{"formula": "SnSe2 (top)/HfSe2 (bottom) bilayer with antiparallel alignment and AbC BaC stacking", "case": "sites lettered from the bottom, anions in capitals, strained to a common lattice", "xc": "rev-vdW-DF2", "remark": "not checked against measurements", "E_VBM − E_vac (top side) [eV]": -5.872, "conduction band edge with respect to the vacuum level above the slab [eV]": -5.415}